r²SCAN+rVV10 gives orthorhombic BiAuK2 (Cmcm) a ρ of 5.87 g/cc, an energy relative to the most stable decomposition products of -23 meV atom⁻¹ and an E_coh of 2.54 eV atom⁻¹.
r2SCAN predicts that Al2S3 (Pna21) has a total magnetic moment per atom of 0.00 μB/atom.
r2SCAN predicts that a (10-10)-oriented surface of trigonal Ga2Mn6BaK3As8 (P-3m1) has a surface energy σ of 0.54 J/m2.
r2SCAN predicts that the (11-22) surface of Mn3N (P6322) has a workfunction of 3.67 eV.
r2SCAN predicts that a (10-14)-oriented surface of rhombohedral cadmium titanate (R3c) (remark: may be polar) has a surface energy σ of 1.28 J/m2.
r2SCAN gives CaMgAg5 (I-4m2) a formation energy per atom of -0.20 eV atom⁻¹.
an optimally tuned hybrid (PBE-based, with a spin-orbit correction) predicts that alpha-SrCN2 (Pnma) has a calculated difference between the minimum direct gap and the fundamental gap with the optimally tuned hybrid functional of 0.67 eV.
r2SCAN gives tetragonal NbInLaLiN4 (I-4) a shear modulus μ of 37 GPa and a Young's modulus E of 97 GPa.
r²SCAN+U predicts that orthorhombic Cu3O2 (Cmmm) (temperature: 300) has a Γ_4ph/Γ_total of heat-carrying phonons at 300 K (r2SCAN+U, BTE) of 17.5 %, a phonon mean free path at 50% cumulative lattice thermal conductivity at 300 K (BTE, r2SCAN+U) of 19.3 nm and a gain in phonon thermal conductivity at 300 K with a single isotope per element (r2SCAN with a Hubbard U) of 1.6 %.
r2SCAN gives tetragonal Sn2Nb5Ti (P-4m2) a ρ of 8.39 g/cc, an E_coh of 5.66 eV atom⁻¹ and a D(E_F) of 1.308 per eV per atom.
Boltzmann equation in PET-MAD, on a structure that the potential relaxed and DFT didn't gives orthorhombic SnPbTeO6 (Pna2_1) (temperature: 300) an average phonon thermal conductivity at 300 K from Boltzmann transport with an ML potential of 3.46 W/(m K), an average lattice thermal conductivity without isotope scattering at 300 K from the Boltzmann transport equation with a machine-learned interatomic potential of 3.48 W/(m K), a MLIP-predicted mean relative line width of the phonon modes at 300 K from the Peierls-Boltzmann equation of 1.69 %, a coherence fraction κ_C/κ_L at 300 K (MLIP, BTE) of 9.72 %, a four-phonon scattering rate normalized to the total rate for heat-carrying phonons at 300 K (BTE with MLP force constants) of 5.2 % and a MLIP-BTE mean free path Λ_50 at 50% thermal conductivity accumulation at 300 K of 35.5 nm.
r²SCAN with the gap of HSE06, with independent particles gives monoclinic PbTi2GeW2O12 (Pc) an imaginary refractive index k of the film at 532 nm of 0.00 and a film RI at 532 nm of 2.70.